Compound	Space group	Theory	Remark	Formation energy [eV per atom]
K2LiScBr6	I4/m	DFT-r2SCAN	-	-2.06
Ag₇Cu₂	I4/mmm	PET-OMat-S (machine-learned potential)	-	0.05
Fe₄Mn₃Ni	Pmmm	DFT-PBEsol	-	0.12
KTlAu₂I₄	I222	GAM	doubtful: it includes the strain energy of another functional's geometry	-0.73
PtAg₅	P6̄2m	rev-vdW-DF2	doubtful: it includes the strain energy of another functional's geometry	0.02
BeCdSnGeP₄	I4̄	DFT-r2SCAN	-	-0.18
In7PAs4Sb2	R3m	DFT-PBEsol	-	-0.13
TiW2S8	P-3m1	MS0	doubtful: it includes the strain energy of another functional's geometry	-0.35
NaAlS₂	R3̄m	PET-OMat-S (machine-learned potential)	-	-0.95
Zn₄Mg₃Se₃Te₄	R3m	PET-MAD-S 1.6 (machine-learned potential)	-	-0.87
HfTiAg	I4mm	DFT (LDA)	-	-0.11
MgZn₃C₄N₈	R3̄m	DFT-PBEsol	-	-0.19